Computed values

formula	space group	system	method	remark	result
omega-phase titanium	-	-	DFT (r2SCAN)	-	electronic DOS in a window of about ±0.4 eV centered on the Fermi energy 1.022 states/eV per atom
B2CTe	-	Sb on the Te site (Sb_{Te}) in a sheet, 25% Sb	DFT (PBE)	-	electronic DOS in a window of about ±0.4 eV centered on the Fermi energy 0.199 states/eV per atom
BaCuP	P63/mmc	neutral Cu vacancy, 24-atom cell	DFT-LDA	-	electronic DOS in a window of about ±0.4 eV centered on the Fermi energy 0.312 states/eV per atom
Ta5NbC3N3	Imm2	-	DFT (PBEsol)	-	electronic DOS in a window of about ±0.4 eV centered on the Fermi energy 0.328 states/eV per atom
CsCl-type LaHg	Pm-3m	Na on the La site (Na_{La}), 1 in 16	DFT (PBE)	doubtful	electronic DOS in a window of about ±0.4 eV centered on the Fermi energy 1.085 states/eV per atom
YbSi	Cmcm	neutral O interstitial, 32-atom cell	DFT (r2SCAN)	-	electronic DOS in a window of about ±0.4 eV centered on the Fermi energy 0.255 states/eV per atom
vanadium copper oxide (VCuO4)	Imma	Cr on the vanadium site (Cr_{V}), 16.7% Cr	DFT-LDA	-	electronic DOS in a window of about ±0.4 eV centered on the Fermi energy 0.340 states/eV per atom
tin germanide (SnGe)	C2/m	Si on the Ge site (Si_{Ge}), under +4.5% of biaxial strain in the (010) plane, 5.56% Si	DFT (PBEsol)	-	electronic DOS in a window of about ±0.4 eV centered on the Fermi energy 0.462 states/eV per atom
Cr3Si	Pm-3n	Ga substituting for Si, 25% Ga	DFT-LDA	-	electronic DOS in a window of about ±0.4 eV centered on the Fermi energy 0.710 states/eV per atom
tungsten molybdenum chromium nitride (W2MoCrN4)	P-3m1	vanadium on the Cr site, 1 in 4	DFT (r2SCAN)	doubtful	electronic DOS in a window of about ±0.4 eV centered on the Fermi energy 0.343 states/eV per atom; spin polarization near the Fermi level -2.51 %; cell spin magnetic moment 5.468 μ_B; maximum local spin moment 2.185 μ_B
pyrite-type palladium diselenide	-	neutral Se-on-Pd antisite defect (Se_{Pd}), 24-atom cell	DFT (PBEsol)	-	electronic DOS in a window of about ±0.4 eV centered on the Fermi energy 0.542 states/eV per atom
intermetallic ScNb3Re2	Imm2	-	DFT (PBE)	-	electronic DOS in a window of about ±0.4 eV centered on the Fermi energy 0.576 states/eV per atom
SnSi3C2Ge2	P3m1	Ga on the Sn site (Ga_{Sn}), 1 in 4	DFT-LDA	-	electronic DOS in a window of about ±0.4 eV centered on the Fermi energy 0.111 states/eV per atom
Pb2Si4C3Ge3	Cm	-	DFT-LDA	-	electronic DOS in a window of about ±0.4 eV centered on the Fermi energy 0.192 states/eV per atom
SnSi4Ge5	Cm	neutral Ge monovacancy (V_{Ge}) (site 2 of 5), 30-atom cell	vdW-DF2	-	electronic DOS in a window of about ±0.4 eV centered on the Fermi energy 0.205 states/eV per atom
In2Al5GaAs5N3	Pm	-	DFT (r2SCAN)	-	electronic DOS in a window of about ±0.4 eV centered on the Fermi energy 0.052 states/eV per atom; ΔH_mix relative to In2Ga6As5N3 (Pm) and In2Al6As5N3 (Pm) -1.018 meV atom⁻¹